Simulation summary

r2SCAN meta-GGA run on HfMnAl2 (P4/mmm, no. 123) finished: DOS at the Fermi level = 0.37 per eV per atom
r2SCAN meta-GGA run on Y2Ni2Pt5Zn (P4/mbm, no. 127) finished: DOS at the Fermi level = 0.56 per eV per atom
r2SCAN meta-GGA run on Pd3InAl2 (P4/mmm) finished: DOS at the Fermi level = 0.25 per eV per atom
r2SCAN meta-GGA run on ordered Mg2PdIn0.5Ga0.5 (P-6m2, no. 187) finished: DOS at the Fermi level = 0.31 per eV per atom
r2SCAN meta-GGA run on YFeRuB2 (I-4m2, no. 119) finished: DOS at the Fermi level = 0.48 per eV per atom
r2SCAN meta-GGA run on Rh2HfAl (P4/mmm, no. 123) finished: DOS at the Fermi level = 0.41 per eV per atom
r2SCAN meta-GGA run on TaRh5In4 (P4/mmm, no. 123) finished: DOS at the Fermi level = 0.50 per eV per atom
r2SCAN meta-GGA run on LaMg9Pt2 (I4_1/amd, no. 141) finished: DOS at the Fermi level = 0.58 per eV per atom
r2SCAN meta-GGA run on Fe2PdPt (Cmmm) finished: DOS at the Fermi level = 0.59 per eV per atom
r2SCAN meta-GGA run on ordered Hf0.5Zr0.125Ti0.375 (Pmm2, no. 25) finished: DOS at the Fermi level = 0.94 per eV per atom
r2SCAN meta-GGA run on Ag4AuBi (Pmma) finished: DOS at the Fermi level = 0.25 per eV per atom
r2SCAN meta-GGA run on Hf3NiAl2C (Fd-3m, no. 227) finished: DOS at the Fermi level = 0.50 per eV per atom
r2SCAN meta-GGA run on Sr3Pd2Ag (Pnma, no. 62) finished: DOS at the Fermi level = 0.52 per eV per atom
r²SCAN+rVV10 run on TaMo2Se6 (C2/m, no. 12) finished: DOS at the Fermi level = 0.15 per eV per atom
r2SCAN meta-GGA run on TaMnCoRu (F-43m, no. 216) finished: DOS at the Fermi level = 0.25 per eV per atom
r2SCAN meta-GGA run on La2Co2Ge2N (C2/m, no. 12) finished: DOS at the Fermi level = 0.42 per eV per atom
r2SCAN meta-GGA run on YPd4Sn6 (I-42m, no. 121) finished: DOS at the Fermi level = 0.48 per eV per atom
r2SCAN meta-GGA run on Au7InGe2 (I4/mmm, no. 139) finished: DOS at the Fermi level = 0.35 per eV per atom
r2SCAN meta-GGA run on Y2Cu3Ga (Fmmm, no. 69) finished: DOS at the Fermi level = 0.62 per eV per atom
r²SCAN+rVV10 run on CuInPoSe (I212121) finished: DOS at the Fermi level = 0.004 per eV per atom
r2SCAN meta-GGA run on AuAlSn (P4/nmm, no. 129) finished: DOS at the Fermi level = 0.33 per eV per atom
r2SCAN meta-GGA run on Hf2TiAuC (P4/mmm, no. 123) finished: DOS at the Fermi level = 0.36 per eV per atom
r2SCAN meta-GGA run on Hf2ZrNi4P4 (Pm, no. 6) finished: DOS at the Fermi level = 0.18 per eV per atom
r2SCAN meta-GGA run on Ba4Nb25O40 (P2/m, no. 10) finished: DOS at the Fermi level = 0.17 per eV per atom